rVV10 gives monoclinic Mn2Ge2Se2TeS in Pm, No. 6 (remark: not the ground state; doubtful) a density of states within about 0.2 eV of the Fermi level of 0.205 states/eV per atom and a spin polarisation near the Fermi level of -31.32 %.